DFT results

When Mg6P3BrCl2 [R32] is calculated with GLLB-SC, the me* is 0.36 m_e.
We ran LDA on PbAg2SiS4 [Aem2] (remark: doubtful: the gap is so narrow that the bands may be inverted) and found that its me* is 0.49 m_e.
We ran PBE+D3(BJ) on zirconium nitride iodide [R-3m] and found that its me* is 0.89 m_e.
We ran PBEsol+D3(BJ) on a freestanding sheet of beta-H2CdO2 (2 layers) and found that its me* is 0.31 m_e.
When a freestanding sheet of W3S4Se2 [Cm] (2 layers) is calculated with LDA, the me* is 0.64 m_e.
We ran LDA on SnGeSi2O8 [C2] and found that its me* is 0.54 m_e.
We ran r²SCAN on Al12Sb3PAs8 [Cm] (remark: doubtful) and found that its me* is 0.34 m_e.
When ZnGeHf2O6 [R3] is calculated with LDA, the me* is 0.70 m_e.
When In8Se5S3 [Cm] is calculated with PBE+D3(BJ), the me* is 0.09 m_e.
When scandium orthoaluminate [C2/m] is calculated with PBEsol, the me* is 1.30 m_e.
We ran GLLB-SC on CdMg5Se4S2 [Cm] and found that its me* is 0.26 m_e.
When rocksalt lithium bromide is calculated with PBEsol, the me* is 0.34 m_e.
When Bi2SeSI2 [Pmc21] is calculated with r²SCAN, the me* is 0.37 m_e.
We ran revPBE on Al3GaSb2As2 [Cmm2] (remark: doubtful) and found that its me* is 0.12 m_e.
We ran LDA on Hf2SnZrSi2O12 [C2] and found that its me* is 0.90 m_e.
We ran rev-vdW-DF2 on SnZnS2 [R3m] (remark: doubtful) and found that its me* is 0.47 m_e.
When NbTaSc2O8 [Cm] is calculated with LDA, the me* is 1.01 m_e.
When a freestanding sheet of As2Se2S is calculated with revTPSS, the me* is 0.83 m_e.
When In2GaAlN4 [Cm] is calculated with PBE+SOC, the me* is 0.11 m_e.
We ran PBE on WSO6 [R-3] and found that its me* is 1.01 m_e.
When rhombohedral boron nitride is calculated with LDA (VWN), the me* is 0.50 m_e.
When Ga3AlAs3Sb [Pmm2] is calculated with PBEsol (remark: doubtful), the me* is 0.04 m_e.
When ZrHf3O8 [C222] is calculated with PBE, the me* is 0.65 m_e.
When Al6PSb3As2 [Pm] is calculated with r²SCAN, the me* is 0.21 m_e.
We ran revPBE+D3(BJ) on SrSiN2 [Cmce] and found that its me* is 0.44 m_e.
When a freestanding sheet of zinc gallium sulfide [R-3m] (1 layer) is calculated with LDA, the me* is 0.18 m_e.
When a freestanding sheet of Sn2Ge2Se3S5 is calculated with PBE+D3(BJ), the me* is 0.37 m_e.
We ran PBE on Te7Se2 [P1] and found that its me* is 0.08 m_e.
We ran PW91 on AlScBr5Cl [P1] (remark: doubtful) and found that its me* is 1.40 m_e.
When a sheet of BiInSe3 [R3m] (3 layers) is calculated with GLLB-SC, the me* is 0.38 m_e.
We ran revPBE on Zn6Be4SeS3Te6 [Pm] and found that its me* is 0.17 m_e.
When 2H-tungsten telluride is calculated with rev-vdW-DF2, the me* is 0.42 m_e.